First-principles data

We ran r²SCAN on PtRhO2 [R-3m] and found that its unscreened plasma energy of free electrons is 4.37 eV, its least unscreened plasma energy over polarisations is 0.12 eV, its lowest plasmon is 9.21 eV, its interband onset is 0.42 eV, its sunlight absorbed by an opaque piece is 52 % and its daylight through a 10 nm film is 33 %. When InSn2Sb3 [I4/mmm] is calculated with r²SCAN+rVV10, the states at the Fermi level per eV per atom of its element (In 5s) is 0.10, the states at the Fermi level per eV per atom of its element (In 5p) is 0.21, the states at the Fermi level per eV per atom of its element (Sn 5s) is 0.11, the states at the Fermi level per eV per atom of its element (Sn 5p) is 0.26, the states at the Fermi level per eV per atom of its element (Sb 5s) is 0.033 and the states at the Fermi level per eV per atom of its element (Sb 5p) is 0.58. When BaLaRu2Ge2 [P4mm] is calculated with r²SCAN, the formation energy is -0.61 eV/atom. We ran r²SCAN+U+rVV10 on RbMgMnCl6 [C2] and found that its mean spins with what they induce (Mn) is 4 μB. When Ce2SnO2 [I4/mmm] is calculated with r²SCAN, the unscreened plasma energy of free electrons is 2.46 eV, the least unscreened plasma energy over polarisations is 0.53 eV, the lowest plasmon is 2.71 eV, the width of clear window above plasmon is 0.00 eV, the sunlight absorbed by an opaque piece is 53 % and the daylight through a 10 nm film is 52 %. When Ca3Ag9In2 [Immm] is calculated with r²SCAN, the nearest neighbours (Ag–Ag) is 2.72 Å, the nearest neighbours (Ag–In) is 2.82 Å and the nearest neighbours (Ca–Ag) is 3.20 Å. When B8 beryllium telluride is calculated with r²SCAN, the interband ε2 (3 eV) is 12 and the interband ε2 (5 eV) is 11. We ran r²SCAN on CaNiAu [Imma] and found that its interband ε2 (3 eV) is 8.1 and its interband ε2 (5 eV) is 3.3. When BaVO2(PO4) [P21/c] is calculated with r²SCAN, the bulk modulus is 73 GPa. When Ac3As2Se [Immm] is calculated with r²SCAN+rVV10, the reflectance (450 nm) is 26 %, the reflectance (550 nm) is 26 %, the reflectance (633 nm) is 23 % and the reflectance (650 nm) is 22 %. When NiZn6 [Cmcm] is calculated with r²SCAN, the volume is 13.8 Å³/atom. When K5Pb2F13 [C2/m] is calculated with r²SCAN, the volume is 17.5 Å³/atom. We ran r²SCAN on SrLa3Ir [Imma] and found that its nearest neighbours (La–Ir) is 2.88 Å and its nearest neighbours (Sr–La) is 3.89 Å. When FeRh5Al4 [P4/mmm] is calculated with r²SCAN, the states at the Fermi level per eV per atom of its element (Fe 3d) is 0.69, the states at the Fermi level per eV per atom of its element (Rh 4d) is 0.26 and the states at the Fermi level per eV per atom of its element (Al 3p) is 0.11. We ran r²SCAN shifted to the HSE06 gap on LiCd4Ge5O14(OH) [P-1] and found that its refractive index at 589 nm (at 28° from a) is 1.82, its refractive index at 589 nm (at 18° from c) is 1.82 and its refractive index at 589 nm (at 38° from b) is 1.85. When CaLaPd5P2 [P4/mmm] is calculated with r²SCAN, the reflectance (450 nm) is 50 %, the reflectance (550 nm) is 53 %, the reflectance (633 nm) is 58 % and the reflectance (650 nm) is 59 %.